{"compound": "SnCuTlTe3", "space_group": "P21/m", "method": "PET-OMAD-S (machine-learned potential)", "formation energy per atom [eV atom⁻¹]": -0.14}
{"compound": "GaAuCd2Se4", "space_group": "I-42m", "method": "PET-MAD-S 1.6 (machine-learned potential)", "formation energy per atom [eV atom⁻¹]": -0.57}
{"compound": "Cu2La3Ge4", "space_group": "C2/m", "method": "DFT-PBEsol", "formation energy per atom [eV atom⁻¹]": -0.77}
{"compound": "VCrIr6", "space_group": "P4/mmm", "method": "SevenNet-l3i5 (machine-learned potential)", "formation energy per atom [eV atom⁻¹]": -0.36}
{"compound": "WZnO4", "space_group": "I41/a", "method": "DFT (r2SCAN)", "formation energy per atom [eV atom⁻¹]": -2.02, "experimental value": "WZnO4 (monoclinic, P2/c): formation enthalpy -1273.8 kJ/mol (298 K)"}
{"compound": "Sn2Pb7", "space_group": "P-31m", "method": "rSCAN", "remark": "doubtful: it includes the strain energy of another functional's geometry", "formation energy per atom [eV atom⁻¹]": 0.04}
{"compound": "AgInSrSSe2", "space_group": "Cmcm", "method": "DFT (r2SCAN)", "formation energy per atom [eV atom⁻¹]": -1.05}
{"compound": "ScPt6Ga", "space_group": "P4/mmm", "method": "r²SCAN+SOC", "formation energy per atom [eV atom⁻¹]": -0.77}
{"compound": "ordered NbMn2Ge0.5Si0.5", "space_group": "P4/mmm", "method": "BEEF-vdW", "formation energy per atom [eV atom⁻¹]": -0.18}
{"compound": "AgFe4Hf", "space_group": "F-43m", "method": "hybrid DFT (HSE06)", "formation energy per atom [eV atom⁻¹]": 0.03}
{"compound": "CaO2", "space_group": "C2/c", "method": "DFT (LDA)", "remark": "doubtful: it includes the strain energy of another functional's geometry", "formation energy per atom [eV atom⁻¹]": -2.40, "experimental value": "CaO2 (I4/mmm): formation enthalpy -661 kJ/mol (298 K)"}
{"compound": "Au9CrSc2", "space_group": "P4/mmm", "method": "DFT-PBEsol", "formation energy per atom [eV atom⁻¹]": -0.30}
{"compound": "AuPdYb2Sb2", "space_group": "P-4m2", "method": "SevenNet-l3i5 (machine-learned potential)", "formation energy per atom [eV atom⁻¹]": -0.88}
{"compound": "Al2CoIr2VTi2", "space_group": "I-4", "method": "DFT (r2SCAN)", "formation energy per atom [eV atom⁻¹]": -0.80}
{"compound": "Sn3Zn3Se4Te2", "space_group": "P3m1", "method": "DFT (LDA)", "formation energy per atom [eV atom⁻¹]": -0.22}
{"compound": "rutile SnO2", "space_group": "P42/mnm", "method": "DFT-PBEsol", "formation energy per atom [eV atom⁻¹]": -1.77, "experimental value": "formation enthalpy -579 kJ/mol (298 K)"}